- CH3N(CH)CH* → CH3NCH* + CH* on Mo(110): rev-vdW-DF2 (remark: not checked against measurements) surface reaction energy ΔE, each adsorbate in its own cell -1.59 eV
- decomposition of Si2Cl6* to SiCl2SiCl3* + Cl* over silicon-terminated CoSi2(111) with preadsorbed cobalt (2.7 atoms/nm²), surface cell area 1.12 nm²: rev-vdW-DF2 (remark: not checked against measurements; an adsorbate has partly split) surface reaction energy ΔE, each adsorbate in its own cell -1.68 eV
- ligand dissociation step Co(acac)2* → Co(acac)* + acac* over Co(0001), acac: acetylacetonate: rev-vdW-DF2 (remark: this method puts whole depositions too far uphill) surface reaction energy ΔE, each adsorbate in its own cell 0.16 eV
- clean (100) surface of TiN, reaction HfCl4 → HfCl4* (between the inhibitors) at a full inhibitor layer of acetylacetone (enol) (bound by Hacac → C5H7O2* + ½ H2; 3.4 per nm²), less one molecule per cell,, 1.78 nm² supercell: r2SCAN+rVV10 (remark: not checked against measurements) reaction energy from the separated reactants to the adsorbed products -2.33 eV
- 4H-SiC(0001) with a monolayer of H (one on each outermost Si atom), etch step (*C)3SiH + F(g) → (*C)3Si• + HF(g) (F• taking H), 0.98 nm² surface cell: RPBE//r2SCAN+rVV10 (remark: not checked against measurements; on the hexagonally stacked one of this polytype's two terraces) relative energy of the separated products (separated reactants = 0) -2.22 eV, energy of the adsorbed products relative to the separated reactants -2.29 eV, E_des of the gaseous product 0.07 eV
- the reaction Al(Me-amd)(C2H5)* → Al(C2H5)* + Me-amd* on Al-terminated RuAl(100), Me-amd: N,N'-dimethylacetamidinate: r2SCAN+rVV10//rev-vdW-DF2 (remark: this method puts whole depositions too far uphill) surface reaction energy ΔE, each adsorbate in its own cell 0.31 eV
- elementary step CH3CHCHC* + * → CH3CCHC* + H* on Ru(10-15): RPBE//rev-vdW-DF2 (remark: not checked against measurements) surface reaction energy ΔE, each adsorbate in its own cell -0.33 eV
- BPSG oxide with atomic ratios B/Si = 3/14 and P/Si = 2/14 (simulation cell Si28B6P4O75), reaction P=O + HF → P(F)-OH of one molecule with one P=O bond, at one 1.46 Å bond picked for a low transition state and for a low product, with the attacked P bonded to 4 O, and the double bond's O to 1 P: r2SCAN on r2SCAN+rVV10 geometries (remark: the same calculation in r2SCAN+rVV10 missed its lab check on reaction energies; the glass is a bond-switching model) energy of the product minus that of the free molecule plus the empty glass -0.43 eV